(2×1) Ge(100) with H on every dimer atom, one each, plus 1.6 adsorbed HF per nm², reaction HF(g) → HF(surface, split or whole), 1.28 nm² cell by HSE06//r2SCAN+rVV10 (remark: r2SCAN+rVV10 missed its lab check on metals; a rebuilt layer, which a real surface needn't reach) -> mean reaction energy (from zero up to this coverage) -0.26 eV, mean reaction energy (from 0.8 per nm² up to this coverage) -0.40 eV
initially clean, siloxane-capped alpha-quartz SiO2(0001) after adsorption of 7.0 × 10¹⁴ HBr molecules/cm², reaction HBr(g) → HBr(surface, split or whole), 1.44 nm² cell by rev-vdW-DF2//r2SCAN+rVV10 (remark: not checked against measurements; a rebuilt layer, which a real surface needn't reach) -> mean reaction energy (from zero up to this coverage) -0.55 eV, mean reaction energy (from 4.9 per nm² up to this coverage) -0.20 eV
initially bare β-Si3N4(10-10) surface at an adsorbed H coverage of 3.0 nm⁻², reaction H(g) → H(surface), 1.32 nm² cell by r2SCAN+rVV10 (remark: not checked against measurements; a rebuilt layer, which a real surface needn't reach) -> mean reaction energy (from zero up to this coverage) -4.02 eV
hydroxylated monoclinic ZrO2(001), with 7.5 bridging OH per nm², after replacing 5.6 OH per nm² by Cl, reaction OH(surface) + HCl(g) → Cl(surface) + H2O(g), 1.07 nm² cell by RPBE//r2SCAN+rVV10 (remark: not checked against measurements) -> mean reaction energy (from zero up to this coverage) 0.12 eV, mean reaction energy (from 3.7 per nm² up to this coverage) 0.47 eV
4H-SiC(0001) surface with every top-layer Si capped by one H, after 6.1 H per nm² are exchanged for I, reaction H(surface) + HI(g) → I(surface) + H2(g), 0.98 nm² cell by r2SCAN+rVV10 (remark: this method missed its lab check on metals; on the hexagonally stacked one of this polytype's two terraces) -> mean reaction energy (from zero up to this coverage) -0.43 eV, mean reaction energy (from 3.1 per nm² up to this coverage) -0.02 eV
O/Pd(111) with 3.8 O atoms nm⁻² adsorbed on the originally clean surface, reaction 1/2 O2(g) → O(surface), 0.79 nm² cell by RPBE//r2SCAN+rVV10 (remark: r2SCAN+rVV10 missed its lab check; its electronic state is in doubt; r2SCAN+rVV10's magnetism here may be an artefact) -> mean reaction energy (from zero up to this coverage) -0.87 eV, mean reaction energy (from 1.3 per nm² up to this coverage) -0.89 eV
initially bare Si(111), with adatoms and rest atoms (2×2), after adsorbing 1.3 I per nm², reaction 1/2 I2(g) → I(surface), 1.53 nm² cell by rev-vdW-DF2//r2SCAN+rVV10 (remark: r2SCAN+rVV10 missed its lab check on metals; a rebuilt layer, which a real surface needn't reach) -> mean reaction energy (from zero up to this coverage) -1.93 eV